First-principles data

In6GaPAs6 (R3m) / HSE12 / computed band gap: 0.52 eV
ordered GaP₀.₆Sb₀.₄ (R3m) / DFT (LDA) / atomic volume: 22.8 Å^3/atom
MgZnS2 (P-4m2) / OFR2 / atomic volume: 20.8 Å^3/atom
AlGa₃PAs₃ (P3m1), (0001) in-plane biaxial strain of -2% / r²SCAN+D4 / energy difference ΔE with respect to the unstrained lattice: 10.71 meV atom⁻¹ / average of the two in-plane principal stresses (tension taken as positive): -4.055 GPa
Hg₄SSeTe₂ (P3m1) / LDA (VWN) / computed band gap: 0.00 eV
Ga₃InP₂As₂ (R3m), under +1.12% shear between [0001] and [11̄00] / DFT-PBEsol (remark: without LO-TO splitting) / maximum zone-center phonon frequency (no LO-TO splitting): 357 cm⁻¹
RbCN (Pmmn) / hybrid DFT (HSE06) / atomic volume: 26.9 Å^3/atom
triclinic W₂La₂O₉ / r²SCANh / computed band gap: 4.27 eV
BeMg₃N₂O (P4/mmm) / DFT (r2SCAN) / atomic volume: 10.2 Å^3/atom
ordered Si₀.₅Ge₀.₁₂₅Sn₀.₃₇₅ (Pmm2), (010) biaxial strain, ε∥ = +1.6%, ε⊥ = 0 / DFT (r2SCAN) / min. optical phonon freq. at Γ (imag. as negative): 70.43 cm⁻¹
Al₂Pt₂LaSc (P3̄m1), pressure: 12 GPa / MACE-MPA-0 (machine-learned potential) / atomic volume: 18.2 Å^3/atom
Y₂CaO₄ (Fd3̄m) / hybrid DFT (HSE06) / atomic volume: 15.7 Å^3/atom
AgCu₃Cs₄ (Pmm2) / DFT-PBEsol / E_f: 0.32 eV atom⁻¹
Hg7Se5Te2 (R3m) / DFT-PBEsol / atomic volume: 30.4 Å^3/atom
ordered Ga₀.₅Al₀.₅Sb (R3m), pressure: 1 GPa / HSE12s / computed band gap: 1.11 eV
Mo2Ir (I4/mmm) / DFT (LDA) / E_f: -0.12 eV atom⁻¹